| compound | space group | system | functional | result |
|---|---|---|---|---|
| InB3NP3 | Pm | at the lattice parameters of GaB3NP3 | DFT-r2SCAN | electronic DOS in a window of about ±0.2 eV centered on the Fermi energy 0.142 states/eV per atom |
| TaSn2 | P6_222 | - | DFT-PBEsol | bulk modulus 129 GPa |
| ZrSeHBr | R3m | - | DD-RSH-CAM | computed VBM–CBM gap 2.7 eV |
| AuAlTi2O6 | P4/mmm | under an applied pressure of 12 GPa | DFT-r2SCAN | volumetric strain -5.397 % |
| ScRu2GeSi | I4mm | - | SevenNet-0 (machine-learned potential) | single-crystal elastic constant C44 17.75 GPa; isotropic Poisson ratio (VRH) 0.406; isotropic aggregate VP 5.262 km/s; transverse acoustic velocity vT in polycrystalline form 2.095 km/s; Debye temperature ΘD from the average sound velocity 276.6 K |
| ordered YGa2Sc0.5Al0.5N4 | Amm2 | - | DFT-r2SCAN | computed VBM–CBM gap 1.9 eV |
| NiZn2Cu5 | Pmmm | - | SG4 | V/N 12 Å³ per atom |
| CTe2 | Pbcn | (001) in-plane biaxial strain of +0.8% | r2SCAN+D3(BJ) | harmonic average of the effective mass of holes over crystal directions 0.492 m_e; energy relative to the unstrained structure 0.189 meV/atom; half-trace of the in-plane stress tensor (compression negative) 0.104 GPa |
| TaBe2 | Fd-3m | - | PET-OMat-S (machine-learned potential) | V/N 12 Å³ per atom |
| BaTl2Se2O8 | R-3m | - | SevenNet-0 (machine-learned potential) | isotropic shear modulus μ (Hill approximation) 2.72 GPa; Hill Young's modulus EH 7.65 GPa; single-crystal elastic constant C11 25.11 GPa; single-crystal elastic constant C12 23.41 GPa; single-crystal elastic constant C13 5.67 GPa; single-crystal elastic constant C33 14.24 GPa |
| InB6N4As3 | Imm2 | (010) in-plane biaxial strain of -0.8% | DFT-r2SCAN | lattice parameter a 3.020 angstrom; lattice parameter b 3.062 angstrom; length of lattice vector c 30.79 angstrom; crystal density 5.372 g/cm3; average nearest-neighbor distance 1.817 angstrom; min. In–1NN distance 2.123 angstrom |
| TaCo2Al5 | I4/mmm | - | PET-OMat-S (machine-learned potential) | ΔEf -0.4 eV/atom |
| Co3Pt2PdNi2 | Pmmm | +2.4% uniaxial strain along [001] | MS1 | electronic DOS in a window of about ±0.2 eV centered on the Fermi energy 0.676 states/eV per atom; spin polarisation in the vicinity of the Fermi level -44.54 %; largest on-site spin moment 2.084 Bohr magnetons |
| Zr6FeNi | I4/mmm | - | MACE-MPA-0 (machine-learned potential) | V/N 20 Å³ per atom |
| NaGaCr2O8 | C2/m | (100) in-plane biaxial strain of +1.2% | r2SCAN0 | computed smallest direct gap 4.592 eV |
| Pb2SnHf3O9 | Cmmm | - | DFT-PBEsol | computed smallest direct gap 2.120 eV |
| TaPt7 | Fm-3m | - | DFT-r2SCAN | electronic DOS in a window of about ±0.2 eV centered on the Fermi energy 0.870 states/eV per atom |
| AgZnTe2 | I-42d | - | vdW-DF3-opt1 | computed VBM–CBM gap 0.0 eV |
| SrCu3Ge4O12 | Im-3 | (001) in-plane biaxial strain of +1% | DFT-HSE06 | largest on-site spin moment 0.740 Bohr magnetons; energy relative to the unstrained structure 2.538 meV/atom; half-trace of the in-plane stress tensor (compression negative) 4.481 GPa |
| NiGe3S4 | Pmmm | - | DFT-PBEsol | net magnetic moment μ 0.0 μB/atom |
| La4TiAsTe2 | P2/m | - | DFT-PBEsol | V/N 31 Å³ per atom |
| TiCuNi3Al | Amm2 | - | DFT-PBEsol | V/N 12 Å³ per atom |
| cubic pyrochlore Ca2Ta2O7 | - | +1% uniaxial deformation along [110], cell otherwise fixed | DFT-PBEsol | computed smallest direct gap 2.346 eV |
| CuCd2InS4 | Cm | - | PBEsol+D3(BJ) | ΔEf -0.6 eV/atom |